Calculated properties

InGaZnO4 in a low-density amorphous state at 5.53 g/cm³, O atom (bonded to 1 In and 2 Zn; 3.31 Å from the defect) at an O vacancy (charge 0; the missing O was bonded to 1 In, 2 Ga and 1 Zn; nearest metals Ga at 1.7 Å, Zn at 1.8 Å, In at 2.4 Å, Ga at 2.5 Å and Ga at 3.4 Å) by r²SCAN (remark: not checked against measurements; a learned potential made the glass; with the core hole its sign may differ) => initial-state chemical shift of the O 1s binding energy from its mean in the defect-free film -0.36 eV, defect-induced initial-state shift in the O 1s binding energy of the same atom 0.03 eV